At the PBEsol on r2SCAN+rVV10 geometries level, a short-circuited Al(001)/KNbO3(001)/Al(001) capacitor with a tetragonal P4mm film (16 cation planes thick, ending in NbO2 below and KO above, fcc Al strained to fit the film, abrupt single-domain model, polarized away from the top interface) (remark: not checked against measurements; an electrode reconstructed; sensitive to the k-mesh; carriers spilled into the film in r2SCAN+rVV10, so barriers and fields reflect a pinned band edge, not the interface) shows a through-thickness electric field in the film (positive along P, negative against it) of -1.1 MV/cm.

At the r2SCAN+rVV10 level, WZ AlN(0001) between Zr-terminated ZrB2(0001) plates with no voltage across them (8 cation planes thick, AlB2-type ZrB2 strained to fit the film, abrupt single-domain model) (remark: not checked against measurements) shows a through-thickness electric field in the film (positive along P, negative against it) of 12.3 MV/cm.

According to LDA on r2SCAN+rVV10 geometries, the short-circuited W(110)/Pca2_1-Hf0.5Zr0.5O2(001)/W(110) heterostructure (8 cation planes thick, ordered alloy, bcc W strained to fit the film, single domain, polarization counted from cubic fluorite, with Si in place of all the outermost cations at its top interface, polarized toward the top interface) (remark: not checked against measurements) has a through-thickness electric field in the film (positive along P, negative against it) of -1.6 MV/cm.

According to LDA on r2SCAN+rVV10 geometries, a wurtzite-phase GaN(0001) layer between two gold (111) contacts held at the same potential (8 cation planes thick, fcc Au strained to fit the film, abrupt single-domain model) (remark: not checked against measurements) has a through-thickness electric field in the film (positive along P, negative against it) of -4.0 MV/cm.